Crystal	Case	Functional	Remark	Result
vacuum-separated ZrO2 (111) slab containing 8 cation planes and constructed from the non-centrosymmetric orthorhombic structure (space group Pca2_1)	bulk P along [001], H2O surface density of 4 per 46 Å² on each of the two faces	PBEsol on r2SCAN+rVV10 geometries	not checked against measurements; includes the effect of the field from its faces' net charge	surface excess energy per unit area relative to the parent crystal and gaseous H2O at 0 K, averaged over both sides -0.193 J m⁻²; total energy referenced to the bulk monoclinic (P21/c) crystal and isolated H2O molecules at T = 0 K 17.8 meV per cation
vacuum-separated HfO2 (101) slab containing 8 cation planes and constructed from the non-centrosymmetric orthorhombic structure (space group Pca2_1)	P along c, 2 F⁻ adsorbed on the P+ surface and 2 F substituting for O on the P− surface per 36 Å²	one-shot HSE06 on r2SCAN+rVV10 orbitals and geometries	not checked against measurements; includes the effect of the field from its faces' net charge; it may have no barrier to the lower form; only metastable	slab excess energy over the bulk crystal and isolated HF and H2O at 0 K, divided by the combined area of both faces 0.824 J m⁻²; energy with respect to the bulk monoclinic (P21/c) phase and isolated HF and H2O molecules at 0 K 305.8 meV per cation; reaction energy per pair of surface charges added to the bare film, consuming HF and releasing H2O (negative = favorable) -2.516 eV
vacuum-separated Hf0.5Zr0.5O2 (111) slab containing 2 cation planes and constructed from the non-centrosymmetric orthorhombic structure (space group Pca2_1)	polar c axis, alternating Hf and Zr planes, relaxed in-plane lattice parameters, as-cut areas used, clean surfaces labeled by the as-cut polarization	LDA on r2SCAN+rVV10 geometries	not checked against measurements; the film left that phase as it relaxed, and what it became depends on the search	surface excess energy per unit area relative to the parent crystal, averaged over both sides 1.005 J m⁻²; ΔE_tot w.r.t. the bulk P21/c phase 755.4 meV per cation; ΔE_vac (P+ surface minus P− surface) -0.38 eV